Calculated properties

Crystal  Space group  Theory  Result
AlGaZn₂Ca  No. 44  r2SCAN  worst-axis ρ_0λ 12.5 ×10⁻¹⁶ Ω m²
HfZrTiNi2Pd2As4  Pm  r2SCAN  worst-axis ρ_0λ 308 ×10⁻¹⁶ Ω m²
Zn₆Hf₅Sc  No. 71  r2SCAN  worst-axis ρ_0λ 26.2 ×10⁻¹⁶ Ω m²
AgYYbS₃  No. 12  r2SCAN  worst-axis ρ_0λ 385 ×10⁻¹⁶ Ω m²
ordered LaIn₀.₇₅Ga₀.₂₅  No. 123  r2SCAN  worst-axis ρ_0λ 51.4 ×10⁻¹⁶ Ω m²
Sc5Hf3  Pmm2  r2SCAN  worst-axis ρ_0λ 38.2 ×10⁻¹⁶ Ω m²; transport spin polarization 0.0 %
Hf2Pd9Zn  P4/mmm  r2SCAN  worst-axis ρ_0λ 27.8 ×10⁻¹⁶ Ω m²
TiScB₄  No. 191  r2SCAN  worst-axis ρ_0λ 12.3 ×10⁻¹⁶ Ω m²
NiAuSb4  P21/c  r2SCAN  worst-axis ρ_0λ 17.8 ×10⁻¹⁶ Ω m²
PtPd₃Zr₄  No. 6  r2SCAN  worst-axis ρ_0λ 23.8 ×10⁻¹⁶ Ω m²
SnAuEr  No. 186  r2SCAN  worst-axis ρ_0λ 171 ×10⁻¹⁶ Ω m²
TmRhSn  P-62m  r2SCAN  worst-axis ρ_0λ 24.8 ×10⁻¹⁶ Ω m²
RuLa₅Si₂  No. 55  r2SCAN  worst-axis ρ_0λ 32.0 ×10⁻¹⁶ Ω m²
Sc7C2Sb3  Cmmm  r2SCAN  worst-axis ρ_0λ 86.9 ×10⁻¹⁶ Ω m²
IrRh₂O₆  No. 58  r2SCAN  worst-axis ρ_0λ 51.5 ×10⁻¹⁶ Ω m²
WNb₉O₂₅  No. 5  r²SCAN+U  worst-axis ρ_0λ 348 ×10⁻¹⁶ Ω m²; transport spin polarization 28 %
AlTa₂B  No. 194  r2SCAN  worst-axis ρ_0λ 19.7 ×10⁻¹⁶ Ω m²
IrCo₂Nb  No. 123  r2SCAN  worst-axis ρ_0λ 11.5 ×10⁻¹⁶ Ω m²; transport spin polarization -27 %
Cu₃MgSc₄  No. 47  r2SCAN  worst-axis ρ_0λ 15.5 ×10⁻¹⁶ Ω m²
Ga₈Ir₂Mn  No. 12  r2SCAN  worst-axis ρ_0λ 65.0 ×10⁻¹⁶ Ω m²
In₃Se  No. 74  r²SCAN+rVV10  worst-axis ρ_0λ 21.0 ×10⁻¹⁶ Ω m²
Ru₂W₃V₄  No. 164  r2SCAN  worst-axis ρ_0λ 13.8 ×10⁻¹⁶ Ω m²
NiCo  No. 166  r2SCAN  worst-axis ρ_0λ 8.53 ×10⁻¹⁶ Ω m²; transport spin polarization 50 %
Al₃Pd₂Ca₃  No. 62  r2SCAN  worst-axis ρ_0λ 40.5 ×10⁻¹⁶ Ω m²